DFT results

Calculations on an O atom (neighbours In at 2.15 Å (which has 5 O), In at 2.21 Å (5 O), In at 2.22 Å (5 O), In at 2.38 Å (6 O); 2.33 Å from the defect) at an O vacancy (charge 0; the missing O was bonded to 2 In and 1 Ga; nearest metals Ga at 1.6 Å, In at 2.0 Å, In at 2.6 Å, In at 3.1 Å and In at 3.4 Å) in a-InGaO (In:Ga = 2:1) (broadening of 1 eV, energy axis shifted so the ZnO peak matches experiment) with r2SCAN with half a core hole (remark: such values missed their lab check; a learned potential made the glass) yield an O K-edge absorption threshold (taken at a cross-section of 0.25 Mb) of 531.20 eV, an absorption-weighted mean photon energy ⟨E⟩ at the O K edge from 528 to 548 eV of 537.70 eV, an energy of the 1st of 2 peaks in the oxygen K-edge X-ray absorption spectrum of 533.2 eV and an energy of the 2nd of 2 maxima in the oxygen K-edge X-ray absorption spectrum of 538.8 eV.

With optB86b-vdW, we obtain for a bilayer of GaSe-type Ga2SSe (S-Ga-Ga-Se from the bottom) in AbbA AbbA stacking (sites labeled bottom to top, uppercase for anions and lowercase for cations) (remark: not checked against measurements) an electrostatic potential step Δφ across the slab (vacuum above minus below) of 531.4 mV.

With HSE06-D3(BJ) on r2SCAN+rVV10 geometries, we obtain for a bilayer of H-WSeTe (Se-W-Te from the bottom) in AbA CbC stacking (sites labeled bottom to top, uppercase for anions and lowercase for cations) (remark: not checked against measurements) an electrostatic potential step Δφ across the slab (vacuum above minus below) of 1421.8 mV.

Calculations on an O atom (bonded to 2 Ga and 1 Zn; 3.38 Å from the defect) at an O vacancy (charge +2; the missing O was bonded to 2 Ga and 1 Zn; nearest metals Zn at 1.8 Å, Ga at 2.0 Å, Ga at 2.4 Å, Ga at 3.0 Å and Zn at 3.2 Å) in a-GaZnO (Ga:Zn = 1:1) with r2SCAN meta-GGA (remark: not checked against measurements; a learned potential made the glass; without the cell's charged background, about 0.2 eV higher per unit of positive charge; with the core hole its sign may differ) yield an initial-state O 1s core-level shift (CLS) from the mean O binding energy in the defect-free film of 0.27 eV and a change in the atom's initial-state O 1s binding energy on introducing the defect of 0.00 eV.